DFT results

| crystal | space group | system | functional | remark | result | experiment |
|---|---|---|---|---|---|---|
| RbAuF₆ | #166 | - | HSE06 | doubtful: two programs disagree under PBEsol | calculated band-gap energy 4.53 eV | - |
| Mo₂SnSe₆ | #8 | (001)-plane biaxial strain: -0.8% | r²SCAN+D3(BJ) | - | mean atomic volume 22.1 Å³ per atom | - |
| zinc-blende ZnSe | - | zinc-blende starting geometry | HSE06 | - | calculated band-gap energy 2.47 eV | band gap = 2.8 eV (cubic) |
| Fe₂Ni₉Pb | #123 | - | PBEsol | - | calculated band-gap energy 0.00 eV | - |
| Cs2CrClBr5 | I4mm | +2.4% biaxial strain in the (001) plane | rev-vdW-DF2+U | - | N(E) within ~0.2 eV of E_F 1.311 states/eV per atom; spin polarisation of the electronic states near the Fermi level 17.78 %; largest on-site spin moment 3.128 μ_B | - |
| WNi | #51 | - | PET-OMat-S (machine-learned potential) | - | lowest optical phonon frequency at Γ (imaginary shown as negative) 57.12 cm⁻¹ | - |
| InGa₃N₄ | #160 | - | PET-OMAD-S (machine-learned potential) | - | elastic tensor component C44 67.52 GPa; Voigt-Reuss-Hill Poisson ratio ν_VRH 0.286; empirically estimated Vickers hardness 12.25 GPa; longitudinal sound speed in the polycrystalline material 6.516 km/s; S-wave velocity of the polycrystalline material 3.568 km/s; θ_D from the mean sound velocity 512.0 K | - |
| SiGe₅ | #11 | - | GFN1-xTB (tight binding) | - | bulk elastic modulus 70 GPa | - |
| Ni₃Pd | #139 | - | PBEsol | - | bulk elastic modulus 219 GPa | - |
| Zr₂Ti₂Si₃GeTe₄ | #9 | - | PET-MAD-S 1.6 (machine-learned potential) | doubtful: it relaxed to a cell whose proportions differ from the given one's by over 8% | formation energy from the elements -0.78 eV atom⁻¹ | - |
| D022 NbPd3 | I4/mmm | +3% biaxial strain in the (110) plane, other dimensions held | r²SCAN | - | N(E) within ~0.2 eV of E_F 0.489 states/eV per atom; Fermi velocity averaged over the Fermi surface 4.512 10⁵ m/s; energy relative to the unstrained structure 39.12 meV/atom; mean in-plane normal stress in the tension-positive convention 12.74 GPa | - |
| K2MnBr4 | I4/mmm | - | PBEsol | not the ground state; without LO-TO splitting | ω_max(Γ) 168 cm⁻¹ | - |